Simulation summary

With PBEsol, we obtain for the Mg<sub>3</sub>S<sub>2</sub>Se(010) surface [Immm] (thickness t = 5.3 Å) a VBM depth below vacuum of 5.29 eV.
Calculations on the (010) surface of AgCdAlTe3 [Cm] (8.9 Å film) with r2SCAN yield a VBM depth below vacuum of 5.51 eV.
With TASK, we obtain for the AgS<sub>2</sub>Y(001) surface [C2/m] (thickness t = 12.2 Å) a VBM depth below vacuum of 5.39 eV.
With PBEsol, we obtain for the (11-20) surface of Hf2PtNiSi2 [R3m] (10.4 Å film) a VBM depth below vacuum of 4.11 eV.
With AM05, we obtain for the (100) surface of Sr2GeO4 [P21/m] (10.8 Å film) a VBM depth below vacuum of 5.21 eV.
Calculations on the (11-20) surface of barium hexafluoronickelate(IV) (BaNiF<sub>6</sub>) [R-3m] (thickness t = 11.0 Å) with r²SCAN+rVV10 yield a VBM depth below vacuum of 8.94 eV.
Calculations on the ordered Mg<sub>0.5</sub>Zn<sub>0.5</sub>O(010) surface [Pmc2<sub>1</sub>] (thickness t = 16.8 Å) with PBEsol yield a VBM depth below vacuum of 5.19 eV.
With AM05, we obtain for the LiLuSTe(11-20) surface [P3m1] (thickness t = 10.2 Å) a VBM depth below vacuum of 4.76 eV.
With r²SCAN+D3(BJ)-ATM, we obtain for the (010) surface of Ca2ScSbO6 [P21/c] (11.3 Å film) a VBM depth below vacuum of 6.42 eV.
Calculations on the (100) surface of K2Sn3Te5 [C2/m] (20.4 Å film) with HSE06 yield a VBM depth below vacuum of 4.15 eV.
Calculations on the BeGeN<sub>2</sub>(100) surface [Pna2<sub>1</sub>] (thickness t = 10.3 Å) with HISS yield a VBM depth below vacuum of 6.60 eV.
Calculations on the ordered In<sub>0.8</sub>Al<sub>0.2</sub>Sb(100) surface [I-4m2] (thickness t = 6.9 Å) with r2SCAN yield a VBM depth below vacuum of 4.84 eV.
With LDA, we obtain for the CaI<sub>4</sub>Li<sub>2</sub>(110) surface [C2/m] (thickness t = 13.0 Å) a VBM depth below vacuum of 6.65 eV.
With HSE06, we obtain for the O<sub>5</sub>TiW(010) surface [Cm] (thickness t = 9.4 Å) a VBM depth below vacuum of 7.59 eV.
Calculations on the (100) surface of AgCd2AlS4 [I-42m] (8.6 Å film) with HSE03 yield a VBM depth below vacuum of 6.76 eV.
Calculations on a (11-20) film of KYbS2 (about 8 Å thick) with BEEF-vdW (remark: 4f levels left out) yield a VBM depth below vacuum of 4.82 eV.
Calculations on the IN<sub>3</sub>Rb<sub>2</sub>(100) surface [P4/mbm] (thickness t = 12.4 Å) with HISS yield a VBM depth below vacuum of 6.40 eV.
Calculations on the (10-10) surface of ScAl5N6 [P31m] (14.3 Å film) with HLE16 yield a VBM depth below vacuum of 6.91 eV.
With MVS, we obtain for a sheet of Li2ThBr6 [P-31m] (2 layers) a VBM depth below vacuum of 8.14 eV.
With HISS, we obtain for the ordered In<sub>0.75</sub>Ga<sub>0.25</sub>P<sub>0.25</sub>Sb<sub>0.75</sub>(11-20) surface [R3m] (thickness t = 4.4 Å) a VBM depth below vacuum of 5.54 eV.
Calculations on the (110) surface of TlInF3 [C2/m] (12.5 Å film) with HSEsol yield a VBM depth below vacuum of 6.46 eV.
With rVV10, we obtain for the F<sub>3</sub>In<sub>2</sub>(110) surface [C2/m] (thickness t = 8.2 Å) a VBM depth below vacuum of 5.48 eV.
With HSE06, we obtain for the O<sub>6</sub>RaSb<sub>2</sub>(10-11) surface [P-31m] (thickness t = 11.0 Å) a VBM depth below vacuum of 7.78 eV.
With HSE06, we obtain for an ultrathin sheet of CaCl<sub>4</sub>Mn a VBM depth below vacuum of 8.06 eV.